Calculated properties

| Crystal | Symmetry | System | Method | Remark | Relative energy E_rel (reference: Fm-3m ordering) [meV/atom] |
|---|---|---|---|---|---|
| AuBa2O6Y | P4/mmm | P4/mmm configuration, 33% heteroatomic pairs | HSE06 | doubtful: it includes the strain energy of another functional's geometry | 238.5 |